Calculated properties

1. P42/nmc tetragonal Hf₀.₅Zr₀.₅O₂, Cr on 12.5% of cation sites, compensating O vacancies on 3.12% of O sites, 0 GPa, Hf₁₄Zr₁₄Cr₄O₆₂ quasirandom supercell, single configuration: DFT (PBEsol) (remark: not checked against measurements; the tetragonal cell is distorted, and is tetragonal only on average) computed bandgap energy (counting any defect levels) 0.93 eV
2. Ca/Nb co-doped rocksalt GaN with 8.33% Ca and 4.17% Nb on the cation sites, 0 GPa, Ga₄₂Ca₄Nb₂N₄₈ quasirandom supercell, single configuration: HSE06 on r²SCAN+rVV10 geometries (remark: this method missed its lab check) computed bandgap energy (counting any defect levels) 2.32 eV
3. Ga/Gd co-substituted wurtzite AlN with cation-site fractions of 16.7% Ga and 16.7% Gd, 0 GPa, Al₃₂Ga₈Gd₈N₄₈ quasirandom supercell, single configuration: HSE06 on r²SCAN+rVV10 geometries (remark: this method missed its lab check; 4f levels left out) computed bandgap energy (counting any defect levels) 3.96 eV
4. Be/Zr co-substituted wurtzite AlN with cation-site fractions of 4.17% Be and 4.17% Zr, zero external stress, single Al₄₄Be₂Zr₂N₄₈ SQS cell, concerted ferroelectric switching via layered hexagonal geometry: HSE06 on r²SCAN+rVV10 geometries computed bandgap energy (at the transition state) 3.90 eV
5. polar o-Hf₀.₅Zr₀.₅O₂ co-doped on the cation sublattice with Ca (3.12%) and Ta (6.25%), 0 GPa, Zr₁₅Hf₁₄Ta₂CaO₆₄ quasirandom supercell, single configuration: HSE06 hybrid DFT (remark: not checked against measurements) computed bandgap energy (counting any defect levels) 5.34 eV
6. arsenic-substituted Al₀.₇₅Sc₀.₂₅N in the wurtzite structure at an anion-site concentration of 4.17%, stress-free, one Al₃₆Sc₁₂N₄₆As₂ SQS, most favourable unconstrained ferroelectric reversal path identified in a cell of 48 f.u.: HSE06 on r²SCAN+rVV10 geometries computed bandgap energy (at the transition state) 3.51 eV
7. 180° domain wall of (010) orientation in HfO₂ in its polar orthorhombic Pca2_1 structure, wall of local Pbca symmetry, tetragonal pattern inverted, polar layers in registry, transverse strain -1.5% (a) and 0% (b): HSE06 on r²SCAN+rVV10 geometries (remark: not checked against measurements) computed bandgap energy (of a single domain, on the supercell's k-mesh) 6.12 eV
8. 1L-TiOF₂ in the NbOI₂-type phase, structure relaxed starting from a polar configuration: DFT (PBEsol) (remark: not checked against measurements; the polar form is unstable; another form is lower than the polar one) computed bandgap energy 2.94 eV
9. HfO₂:(La,H) in the polar Pca2₁ phase, 6.25% cation-site La and 3.12% anion-site H, stress-free, single Hf₃₀La₂O₆₂H₂ special quasirandom structure, collective polarization reversal through the Pbcm intermediate with oxygen crossing the cation planes: HSE06 on r²SCAN+rVV10 geometries computed bandgap energy (at the transition state) 5.74 eV
10. a bilayer of GaSe-type GaInS2 (S-Ga-In-S from the bottom) on ZrS2 in AbC AbbA stacking, sites lettered from the bottom, anions in capitals, strained to a common lattice: HSE06 on r²SCAN+rVV10 geometries (remark: not checked against measurements) computed bandgap energy 1.54 eV
11. Zn₀.₆₇Mg₀.₃₃O in the flat-layer P6_3/mmc-type hexagonal structure (planarity imposed), cation sites 8.33% occupied by Al and 4.17% vacant for charge neutrality, 0 GPa, Zn₂₆Mg₁₆Al₄O₄₈ quasirandom supercell, single configuration: HSE06 on r²SCAN+rVV10 geometries (remark: this method missed its lab check) computed bandgap energy (counting any defect levels) 3.38 eV
12. tetragonal (P42/nmc) Hf0.5Zr0.5O2 with Ba on 6.25% of the cation sites and compensating vacancies on 3.12% of the O sites, clamped to the polar phase's (001) plane at 0% biaxial strain, in its own lowest orientation, one quasi-random Hf15Zr15Ba2O62 cell: HSE06 on r²SCAN+rVV10 geometries (remark: not checked against measurements; the tetragonal cell is distorted, and is tetragonal only on average) computed bandgap energy (counting any defect levels) 5.52 eV
13. substitutionally doped TiO₂ (α-PbO₂ prototype, 16 formula units) with Y occupying 1 of the Ti sites and Cl occupying 1 of the O sites, most stable arrangement identified, P1 cell fully relaxed at 0 GPa: HSE06 on r²SCAN+rVV10 geometries (remark: not checked against measurements; the α-PbO2-type cell is partly reconstructed; the α-PbO2-type cell's phonons weren't tested) computed bandgap energy 4.24 eV
14. Gd-doped polar orthorhombic HfO₂ (Pca2₁) with Gd on 12.5% of cation sites and charge-compensating vacancies on 3.12% of O sites, (111) film, 0% biaxial strain, one Hf₂₈Gd₄O₆₂ SQS: DFT-LDA (remark: not checked against measurements; 4f levels left out) computed bandgap energy (counting any defect levels) 3.80 eV
15. a bilayer of boron phosphide on MoSSe (Se-Mo-S from the bottom) in AbA Cb stacking, sites lettered from the bottom, anions in capitals, strained to a common lattice: HSE06 on r²SCAN+rVV10 geometries (remark: not checked against measurements) computed bandgap energy 1.36 eV
16. antipolar orthorhombic HfO₂ (space group 61, Pbca) with Sr occupying 6.25% of cation sites and compensating vacancies on 3.12% of O sites, dopant layers filling adjacent cation planes in turn along the polar phase's c axis, fully relaxed Hf₃₀Sr₂O₆₂ supercell: DFT-LDA (remark: not checked against measurements) computed bandgap energy (counting any defect levels) 3.84 eV
17. rutile TiO2 with 2 Sc for Ti and 1 O vacancy in 24 formula units, lowest arrangement found, stress-free, space group P1: HSE06 on r²SCAN+rVV10 geometries (remark: not checked against measurements) computed bandgap energy 3.63 eV
18. wurtzite AlN with Zn on 16.7% of the cation sites and Ti on 16.7% of the cation sites, (0001) film at +1% biaxial strain, one quasi-random Al32Zn8Ti8N48 cell, lowest unconstrained path found for polarization reversal in 48 formula units: HSE06 on r²SCAN+rVV10 geometries computed bandgap energy (at the transition state) 2.06 eV
19. SnS-type SiGeS₂ monolayer, SiS side up and GeS side down, structure relaxed starting from a polar configuration: HSE06 on r²SCAN+rVV10 geometries (remark: not checked against measurements; another form is lower than the polar one) computed bandgap energy 2.17 eV
20. polar orthorhombic (Pca21) ZrO2 with La on 6.25% of the cation sites and Ta on 6.25% of the cation sites, (001) film at 0% biaxial strain, one quasi-random Zr28La2Ta2O64 cell, uniform polarization reversal with the polar and spacer layers swapping roles: HSE06 on r²SCAN+rVV10 geometries computed bandgap energy (at the transition state) 5.49 eV
21. P42/nmc tetragonal Hf₀.₂₅Zr₀.₇₅O₂, Gd on 6.25% of cation sites, compensating O vacancies on 1.56% of O sites, 0 GPa, Zr₂₃Hf₇Gd₂O₆₃ quasirandom supercell, single configuration: r2SCAN meta-GGA (remark: not checked against measurements; 4f levels left out) computed bandgap energy (counting any defect levels) 4.56 eV
22. parallel bilayer of GaSe-type AlS in AbbA BccB stacking, stacking notation starts at the bottom, capitals mark anions: HSE06 on r²SCAN+rVV10 geometries (remark: not checked against measurements) computed bandgap energy 2.57 eV
23. cell of 16 MgO formula units in the NaCl structure with 4 Cd substituting for Mg, one SQS supercell relaxed to zero stress, P1 symmetry: HSE06 on r²SCAN+rVV10 geometries (remark: not checked against measurements) computed bandgap energy 3.57 eV
24. layered hexagonal ZnO doped with 25 cat% Cd, held flat, +3% biaxial strain relative to the wurtzite phase's (0001) plane, one Zn₃₆Cd₁₂O₄₈ SQS cell: r2SCAN meta-GGA (remark: the same calculation in HSE06 missed its lab check) computed bandgap energy (counting any defect levels) 1.02 eV
25. antiparallel bilayer of boron phosphide in Ab Cb stacking, stacking notation starts at the bottom, capitals mark anions: HSE06 on r²SCAN+rVV10 geometries (remark: not checked against measurements) computed bandgap energy 0.84 eV
26. polar orthorhombic (Pca21) ZrO2 with Be on 3.12% of the cation sites and compensating vacancies on 1.56% of the O sites, (001) film at 0% biaxial strain, one quasi-random Zr31BeO63 cell, lowest unconstrained path found for polarization reversal in 32 formula units: HSE06 on r²SCAN+rVV10 geometries computed bandgap energy (at the transition state) 5.58 eV
27. P42/nmc tetragonal ZrO₂, Nd on 6.25% of cation sites, compensating O vacancies on 1.56% of O sites, polar-phase (111) in-plane lattice, ε∥ = +2%, this phase in its lowest-energy epitaxial orientation, single quasirandom Zr₃₀Nd₂O₆₃ supercell: DFT (PBEsol) (remark: not checked against measurements; the tetragonal cell is distorted, and is tetragonal only on average; 4f levels left out) computed bandgap energy (counting any defect levels) 3.83 eV
28. polar orthorhombic (space group No. 29) Hf₀.₅Zr₀.₅O₂ co-substituted with Al (6.25% of cation sites) and Gd (6.25% of cation sites) plus compensating O-site vacancies (3.12% of O sites), 0 GPa, Hf₁₄Zr₁₄Al₂Gd₂O₆₂ quasirandom supercell, single configuration: HSE06 on r²SCAN+rVV10 geometries (remark: not checked against measurements; 4f levels left out) computed bandgap energy (counting any defect levels) 5.14 eV
29. monolayer SnSSe on monolayer ZrSe₂, S-Sn-Se from the bottom, in AbC AbC stacking, stacking written from the bottom layer up, anion sites capitalized, lattice mismatch fully accommodated by strain: HSE06 on r²SCAN+rVV10 geometries (remark: not checked against measurements) computed bandgap energy 0.89 eV
30. oxygen-deficient ferroelectric o-phase ZrO₂ (Pca2_1), uncompensated, O-site vacancy fraction 3.12%, (001) orientation, -2% equibiaxial strain, Zr₃₂O₆₂ simulation cell, homogeneous switching through the tetragonal (T) phase: HSE06 on r²SCAN+rVV10 geometries computed bandgap energy (at the transition state) 1.99 eV
31. cell of 16 CaO formula units in the NaCl structure with 8 Zn substituting for Ca, one SQS supercell relaxed to zero stress, P1 symmetry: DFT-LDA (remark: not checked against measurements) computed bandgap energy 2.31 eV
32. Be/Hf co-substituted wurtzite GaN with cation-site fractions of 12.5% Be and 12.5% Hf, stress-free, one Ga₃₆Be₆Hf₆N₄₈ SQS, most favourable unconstrained ferroelectric reversal path identified in a cell of 48 f.u.: HSE06 on r²SCAN+rVV10 geometries computed bandgap energy (at the transition state) 3.06 eV